Q: What does PBEsol give for AlB2-type MnB2 (shear strain of +3.38% between the [0001] and [11-20] directions)?
A: The theoretical VBM–CBM gap is 0.0 eV.
As measured, unstrained MnB2 (P6/mmm) has a band gap of 0 eV (a metal, no gap).

Q: What does MS-B86bl give for BaAl2Te4 (Cccm, orthorhombic) (remark: doubtful: it includes the strain energy of another functional's geometry)?
A: The formation energy per atom is -1.0 eV/atom.

Q: What does r2SCAN give for PdPtF6 (R-3, rhombohedral) (uniaxial [0001] strain of -0.5%)?
A: The density of states within about 0.2 eV of the Fermi energy is 1.102 states/eV per atom.

Q: What does HSE06 give for Cu2Ga3 (P-3m1, trigonal) (+2.25% [0001] uniaxial strain, lateral dimensions fixed)?
A: The theoretical VBM–CBM gap is 0.0 eV.

Task: estimate the r2SCAN result for Sr2Ni2Ru2Si3Ge (C2).
Answer: volume per atom 18 Å3/atom

Task: estimate the PBEsol result for CaSnO3 (Cmcm) (remark: without LO-TO splitting).
Answer: highest-frequency Γ mode without LO–TO splitting 667 cm-1

Q: What does PBEsol give for Sr2Rh2GeSi (P4mm)?
A: The density of states within about 0.2 eV of the Fermi energy is 0.552 states/eV per atom, the G_H is 31.11 GPa, the VRH Young's modulus is 73.09 GPa, the elastic stiffness c11 is 130.9 GPa, the elastic stiffness c12 is 48.03 GPa and the elastic stiffness c13 is 20.46 GPa.

Q: What does MS-B86bl give for Co4PtNi (P6/mmm, hexagonal) (remark: doubtful: it includes the strain energy of another functional's geometry)?
A: The formation energy per atom is -0.1 eV/atom.